crystal; space group; functional; volume [Å³ per atom]
cesium rubidium nickel fluoride (CsRb2NiF5); P4/mbm; PBE+U; 21.0